| Formula | Space group | Case | measured | Method | Remark | Static dielectric constant |
|---|---|---|---|---|---|---|
| calcium phosphide (CaP₄) | P2₁/c, monoclinic | - | - | PBEsol | doubtful | 13.3 |
| sodium thallium barium bromide (NaTlBa₂Br₆) | R3, rhombohedral | - | - | PBEsol | - | 7.7 |
| CdPb3SSeTe2 | Cm | - | - | PBEsol | doubtful | 56.2 |
| Y2In2AlN5 | R-3m | +1.5% shear strain between [0001] and [11-20] | - | PBEsol | - | 37.6 |
| barium silver titanium fluoride (BaAg₂TiF₈) | P2/m, monoclinic | external pressure of 2 GPa | - | PBEsol | - | 10.8 |
| Zr₄Rh₄As₃P | P4̄3m, cubic | - | - | r²SCAN | - | 21.3 |
| β-Ga₂O₃ | C2/m, monoclinic | +3% equibiaxial strain in (010), other strain components zero | unstrained Ga2O3 (C2/m): static permittivity 10 (approximate) | r²SCAN | - | 12.0 |
| rocksalt CaO | - | -1.6% equibiaxial strain in (111) | unstrained CaO (NaCl type, Fm-3m): static permittivity 12 | r2SCAN+D3(BJ)-ATM | - | 12.9 |